Mg$_5$Al$_2$Te$_8$ (I-4m2)
functional: HSE06 hybrid DFT
theoretical minimum direct energy gap: 2.29 eV
theoretical band gap including spin-orbit coupling: 2.06 eV

P4/nmm PbClF(001) on I4/m Ba2CaWO6(001)
functional: r2SCAN+rVV10 with HSE06 band edges
valence-band offset (film minus the substrate): 1.28 eV
conduction-band offset (film minus the substrate): 1.32 eV

Pm-3m SrTiO3(110) on R-3m Sr3V2O8(01-12)
functional: r2SCAN+rVV10
work of separation per unit area: 1.31 J/m2
shortest film–substrate distance: 2.27 Å
dipole-induced potential shift at the interface: 0.902 eV

In$_{0.1875}$Ga$_{0.8125}$As$_{0.625}$Sb$_{0.375}$/Al$_{0.5}$Ga$_{0.5}$As$_{0.25}$Sb$_{0.75}$ heterostructure, strained to InP (001)
functional: HSE06 + spin-orbit coupling
conduction-band offset (second layer minus the first layer): 0.686 eV
valence-band offset (first layer minus the second layer): -0.0526 eV
theoretical energy gap of the first layer: 0.552 eV
theoretical energy gap of the second layer: 1.19 eV

α-FeSi2 on AlP(001)
functional: r2SCAN meta-GGA
specific interface energy γ$_i$: 1.40 J/m2

Ti(0001) coating on antifluorite-type Li$_2$O(111)
functional: r2SCAN+rVV10
remark: this method failed a lab check: a work of adhesion's change between two substrates
interface separation energy: 1.15 J/m2
W$_{adh}$ (upper limit 2 × metal surface energy): 1.15 J/m2
equilibrium contact angle: 121 degrees

P-3m1 MgBr$_2$(0001) deposited on R-3 SbI$_3$(0001)
functional: r2SCAN+rVV10 with HSE06 band edges
valence-band offset (film minus the substrate): -1.60 eV
conduction-band offset (film minus the substrate): 1.67 eV

Fm-3m Au(111) on Fm-3m SrO(100)
functional: r2SCAN+rVV10
remark: this method failed a lab check: work of separation
work of separation per unit area: 0.845 J/m2